Within r²SCAN ΔSCF on r²SCAN+rVV10 geometries, a Ga atom (in C4H10Ga; bonded to 2 C, and to Co and Si of the surface) of reacted GaEt3 (split into C4H10Ga (on Co and Si) and C2H5 (on Si)) on bare CoSi2(111) slab whose topmost trilayer is Si–Co–Si (adsorbed at an areal density of 0.91/nm²) (remark: its lab check passed, but had no case like this; its calibration, in a metal, may not carry over; other products may be lower) is found to have a Ga 2p3/2 BE (vs. EF, one-point calibration to experiment) of 1115.83 eV.
Al(CH2CHCH2)I* dissociation into AlI* and CH2CHCH2* on the Al/Ni-terminated NiAl(110) surface was studied in harmonic transition-state theory on optB88-vdW//rev-vdW-DF2 (remark: the same calculation in rev-vdW-DF2 missed its lab check on barriers; the saddle has no imaginary mode on a rigid slab), where its 200 °C forward rate constant, log10(k/s⁻¹) equals 6.2, its 300 °C forward rate constant, log10(k/s⁻¹) equals 7.1, its 400 °C forward rate constant, log10(k/s⁻¹) equals 7.8 and its log10 of the reverse reaction rate per site in s⁻¹ at unit coverages and 300 °C equals 10.5.
Within one-shot HSE06 on r²SCAN+rVV10 orbitals and geometries, a free-standing (101) film of 8 cation layers cut from tetragonal (P42/nmc) Hf0.5Zr0.5O2 (indexed on a 3.6 × 3.6 × 5.2 Å cell, Hf and Zr in alternate planes, with 4 H2O taken up on each face per 45 Å² cell) (remark: not checked against measurements; sensitive to the arrangement of H) is found to have an IE shift vs. bare film (from bulk Ev, avg. of both faces) of -1.82 eV.
Within r²SCAN+rVV10, the reaction Si-H + CH3OH → Si-OCH3 + H2 of one molecule with one Si-H bond in amorphous SiN:H containing 20 at.% hydrogen (modeled as Si44N62H26) (at one 1.47 Å bond picked as typical, with the attacked Si bonded to H at 1.47, N at 1.70, N at 1.73 and N at 1.78 Å, and the leaving H to 1 Si, in the product) (remark: the glass is a bond-switching model) is found to have a distance between the attacked Si and the O of the molecule of 1.63 angstrom.
A Ga atom (neighbours O at 1.81, 1.85, 1.85 and 1.94 Å; H at 2.18 Å; nearest metal Ga at 2.73 Å; 2.18 Å from the defect) at interstitial H (charge 0; as H on metal; nearest metals Ga at 2.2 Å, Ga at 2.9 Å, In at 3.1 Å, Ga at 3.3 Å and Ga at 3.3 Å) in amorphous oxide of In and Ga in the atomic ratio 1:5 was studied in r2SCAN (remark: a learned potential made the glass; the structure isn't a minimum in HSE06; this method's Ga and In couplings were 30 to 70% too small in two measured radicals; the isotropic part lacks core polarization; this form is never the stable one in HSE06), where its isotropic average Tr(A)/3 of the ⁶⁹Ga hyperfine tensor equals -132 MHz, its smallest-magnitude principal value of the ⁶⁹Ga hyperfine tensor equals -117 MHz, its ⁶⁹Ga hyperfine principal value (intermediate in magnitude) equals -137 MHz and its ⁶⁹Ga hyperfine tensor eigenvalue of greatest magnitude equals -141 MHz.
Within ωB97X-D3(BJ), gaseous TiCp⁻ (triplet, anion of: (cyclopentadienyl)titanium) (remark: a ground state's spin is unsure) is found to have a zero-point energy of 2.254 eV.
La–Gd co-doped polar o-phase ZrO2 (Pca2_1) with La on 3.12% and Gd on 3.12% of cation sites, compensated by vacancies on 1.56% of O sites (stress-free, one Zr30LaGdO63 SQS, most favourable unconstrained ferroelectric reversal path identified in a cell of 32 f.u.) was studied in HSE06 on r²SCAN+rVV10 geometries (remark: 4f levels left out), where its theoretical energy gap (at the transition state) equals 5.1 eV.
the aqueous cleavage of the Ge-H bond of GeH(GeH3)F-H (a cluster model of germanium) by HF (3 further explicit waters, etchant at 1 mol/L, associative path) was studied in ωB97M-V/SMD//B3LYP-D4 (remark: this method missed its lab check; the change with temperature is unreliable; ωB97M-V's barriers for Ge and SiGe are far above those from measured etch rates), where its Gibbs free energy barrier at 80 °C (largest rise from the reactants or any preceding minimum) equals 135.7 kJ mol⁻¹ and its per-bond log10 TST rate (rate in s⁻¹) for 1 M etchant at T = 80 °C equals -7.2.
Within r²SCAN on r²SCAN+rVV10 geometries, an N atom (bonded to N and O) of intact adsorbed N2O on amorphous Al2O3 bearing 7.2 fluorine atoms per square nanometer (adsorbed at an areal density of 0.90/nm²) (remark: one small patch, and a learned potential made the glass; the surface is metastable, as it has a lower form; less sure, as electrons probably drifted into a level that the hole pulls down) is found to have a q_Bader(N) with the core hole (hole charge included) of -0.37 e and a gain in QTAIM electron population of the adsorbate due to the core hole (exaggerates the charge transfer) of 0.37.
Within ωB97M-V/SMD//B3LYP-D4 with no outer waters, aqueous [Zn(C3H5NO2S)(H2O)2] (distorted trigonal bipyramidal, singlet, ligand bound by 1 amine N, 1 carboxyl O and 1 thiol S; ligand, in any protonation state: L-cysteinate) is found to have a WBI(Zn–O_carboxyl) of 0.10, a Zn–ligand Wiberg bond order (amine N donor) of 0.12, a Wiberg bond order from Zn to the ligand's thiol S of 0.31, a lowest Zn–O(H2O) WBI of 0.10 and a WBI_max(Zn–OH₂) of 0.11.
Within ωB97M-V//ωB97X-D3(BJ), the gas-phase abstraction reaction of AlH(CH3)2 with CH3 to give AlH(CH2)(CH3) and CH4 is found to have a reaction enthalpy ΔHr (298 K) of -28.3 kJ mol⁻¹, a ΔrG(100 °C, 1 bar) of -24.0 kJ mol⁻¹, a ΔrG(200 °C, 1 bar) of -23.1 kJ mol⁻¹, a ΔrG(300 °C, 1 bar) of -22.1 kJ mol⁻¹ and a ΔrG(400 °C, 1 bar) of -21.2 kJ mol⁻¹.
Within r²SCAN-D4//PBE0-D3(BJ), the gas-phase reaction BBr3(PMe3) → BBr3 + PMe3 (remark: this method missed its lab check) is found to have a bond dissociation enthalpy at 298 K of 148.9 kJ mol⁻¹.
Within PBEsol, PdScSi (Pnma, No. 62) (r²SCAN geometry, b < a < c setting) is found to have a mean Fermi velocity vF of 3.22 ×10⁵ m/s.
POF3 adsorbed on Mo(110) was studied in RPBE//rev-vdW-DF2 (remark: the same calculation in rev-vdW-DF2 missed its lab check on binding energies), where its G_ads (harmonic), 10 Pa, 200 °C equals 0.50 eV, its G_ads (harmonic), 10 Pa, 300 °C equals 0.75 eV and its G_ads (harmonic), 10 Pa, 400 °C equals 0.99 eV.
Within r2SCAN, interstitial O in non-crystalline In-Zn oxide of metal ratio In:Zn = 5:1 (peroxide configuration when the defect charge is 0, one O coordinated to In at 2.16 and 2.24 Å, the other to In at 2.16 and 2.28 Å, Fermi energy at the conduction band edge, relative to ½O2) (remark: a learned potential made the glass; not checked against measurements, and a related check on crystals missed; one site in one model; includes a lasting rearrangement of the glass) is found to have an energy required to form the defect in charge state -2 of -0.10 eV.
gaseous GaMe2(CH2SiMe3) was studied in PBE0-D3(BJ), where its d_min(Ga-C), central atom to ligand equals 1.959 angstrom, its maximum centre–ligand Ga–C bond distance equals 1.964 angstrom, its partial charge on the central Ga from IAO population analysis equals 0.92 e and its q(Ga) of the central atom from Bader analysis equals 1.32 e.
Within HSE06 (partly with r²SCAN force constants) + T-matrix and Boltzmann transport, substitutional phosphorus on the oxygen site (PO) in m-HfO2 (P relaxed away from the three-coordinate oxygen site, resembling a vacancy–interstitial complex, +5 charge state, electron–phonon scattering not included, orientationally averaged) (remark: the same calculation in r2SCAN missed its lab check on dopants that give free carriers; the defect's scattering is probably a little low; the host's anharmonic force constants fit less well than usual) is found to have a lattice thermal conductivity κL (300 K, 1e17 defects/cm³) of 13.0 W m⁻¹ K⁻¹, a κL at 300 K with 1 × 10¹⁸ defects/cm³ of 13.0 W m⁻¹ K⁻¹, a phononic thermal conductivity at 300 K with 1 × 10¹⁹ defects per cubic centimetre of 12.3 W m⁻¹ K⁻¹, a lattice contribution to the thermal conductivity at 300 K with 1 × 10²⁰ defects per cm³ of 8.83 W m⁻¹ K⁻¹ and a κph (T = 300 K, n_def = 1 × 10²¹ cm⁻³) of 4.05 W m⁻¹ K⁻¹.
Within transition-state theory on rev-vdW-DF2//r²SCAN+rVV10, the reaction [C5H7O2]* + HfI4 → I* + [C5H7O2]HfI3* at a full inhibitor layer of acetylacetone (enol) (bound by Hacac → C5H7O2* + ½ H2; 2.7 per nm²) on bare Cu(111) (1.48 nm² cell, gas at 10 Pa) (remark: not checked against measurements; from a constrained structure, not a true saddle; the top may be a constrained point on the way into the layer; with estimated vibrations) is found to have an Arrhenius activation energy for reaction from the adsorbed state (250 °C) of 0.30 eV, a base-10 logarithm of the unimolecular rate constant from the adsorbed state in s⁻¹ at 250 °C of 9.2 and a log10 of the probability of reaction per gas-surface collision at 250 °C of -5.5.
An O atom (bonded to 1 In, 1 Ga and 1 Zn; 3.27 Å from the defect) at interstitial H (charge -1; as H on metal; nearest metals Ga at 1.6 Å, In at 2.1 Å, Ga at 2.9 Å, Ga at 3.3 Å and Ga at 3.7 Å) in amorphous indium gallium zinc oxide with an atomic ratio of In:Ga:Zn = 2:1:1 was studied in r2SCAN (remark: such values missed their lab check; a learned potential made the glass; usually not the lowest form at this charge; includes a lasting rearrangement of the glass), where its ¹⁷O quadrupolar coupling constant C_Q equals 5.96 MHz and its electric field gradient asymmetry parameter equals 0.48.
The etch step *RuO2 + *Cl → RuO2Cl(g) (the Ru is an adatom, and takes Cl from the terrace) on Ru(0001) with 6.0 Cl per nm² on its terrace (1.01 nm² cell) was studied in r²SCAN+rVV10 (remark: not checked against measurements), where its ΔE_rxn (to adsorbed products) equals 0.43 eV and its E_rxn to the adsorbed product (lowest-energy configuration found) equals -0.10 eV.
gaseous CF3CF2CH3⁻ (doublet, much stretched, anion of: 1,1,1,2,2-pentafluoropropane) was studied in ωB97X-D3(BJ) (remark: the ion is at best metastable), where its shortest C–H distance equals 1.090 angstrom, its shortest C-C distance equals 1.469 Å and its shortest C–F distance equals 1.345 angstrom.
Within r²SCAN-D4//rev-vdW-DF2, solid Zr(C15H28N3)(hmds)(NMe2)2 (C15H28N3 has SMILES CN(C)C(=NC1CCCCC1)[N-]C1CCCCC1) (molecular crystal in the P-1 structure, primitive cell of 2 formula units) (remark: the same calculation in rev-vdW-DF2 missed its lab check on differences between like compounds) is found to have a sublimation energy at 0 K without ZPE of 139.9 kJ mol⁻¹, a sublimation enthalpy at 298 K from the static energy with a −2RT correction of 135.0 kJ mol⁻¹ and a D4 vdW part of the vibrationless sublimation energy of 104.0 kJ mol⁻¹.
Within r2SCAN, the iron interstitial (Fe_i) in beta-N4Si3 (net spin moment: 3 μB for charge +1, 2 μB for charge 0) is found to have a mass-weighted atomic displacement between the relaxed +1 and 0 charge states of 0.70 amu^½ Å and a maximum displacement of any atom between the q = +1 and q = 0 geometries of 0.04 angstrom.
The etch step (*Si)(*SiH)2SiH + H2O(g) + H2O(g) → (*Si)(*SiH)SiH(OH) + *SiH2 + H2O(g) (H2O breaking the Si-Si chain bond, with a second H2O as the proton's relay) on Si(110) with a single hydrogen atom chemisorbed on each first-layer silicon atom (1.25 nm² surface cell) was studied in RPBE//r²SCAN+rVV10 (remark: not checked against measurements), where its E_coads (both molecules before reaction, negative when bound) equals -0.09 eV, its energy of reaction for infinitely separated reactants and products equals 0.80 eV, its reaction energy before product desorption (relative to isolated reactants) equals 0.70 eV and its desorption energy of the gas-phase product equals 0.10 eV.